Calculated properties

* AsB3N2(100) surface (I-4m2), 5.7 Å slab: HLE16 (remark: doubtful) work function 4.97 eV
* ClEuH (P4/nmm): B3PW91 calculated band gap 2.07 eV
* 2H-TaS2 (P63/mmc), Sn substituting for S, 25% Sn: r2SCAN+D3(BJ) lattice constant a 3.266 Å, mean distance from the doped site to its 3 nearest neighbours 2.979 Å
* TiAl8 (I4/mmm): SevenNet-l3i5 (machine-learned potential) lowest optical phonon at the zone centre (negative if imaginary) 137.2 cm⁻¹